First-principles data

1. gas-phase dissociation Ga(allyl)Me → GaMe + allyl: PBE0-D3(BJ)//ωB97X-D3(BJ) (remark: not checked against measurements) 0 K bond dissociation energy 0.82 eV
2. gas-phase dissociation SiH3(CH2SiMe3) → SiH3 + CH2SiMe3: r2SCAN-D4//ωB97X-D3(BJ) (remark: not checked against measurements) 0 K bond dissociation energy 3.44 eV
3. gas-phase dissociation GaH2(OtBu) → GaH(OtBu) + H: ωB97M-V//ωB97X-D3(BJ) (remark: not checked against measurements) 0 K bond dissociation energy 3.33 eV
4. reaction OF(g) → O(g) + F(g): r2SCAN-D4//ωB97X-D3(BJ) (remark: not checked against measurements) 0 K bond dissociation energy 2.45 eV
5. the gas-phase dissociation SiF4(thf) → SiF4 + THF, thf: tetrahydrofuran: B2GP-PLYP-D3(BJ)//ωB97X-D3(BJ) (remark: not checked against measurements) 0 K bond dissociation energy 0.23 eV
6. the gas-phase dissociation ZnCl(OPh) → ZnCl + OPh: PBE0-D3(BJ)//ωB97X-D3(BJ) (remark: not checked against measurements) 0 K bond dissociation energy 2.74 eV
7. gas-phase dissociation Si(OH)2(OEt) → Si(OH)2 + OEt: CCSD(T)//ωB97X-D3(BJ) (remark: not checked against measurements; a structure keeps a stray imaginary mode) 0 K bond dissociation energy 2.86 eV
8. gas-phase dissociation ZnMe2(py) → ZnMe2 + pyridine, py: pyridine: B2GP-PLYP-D3(BJ)//ωB97X-D3(BJ) (remark: not checked against measurements) 0 K bond dissociation energy 0.40 eV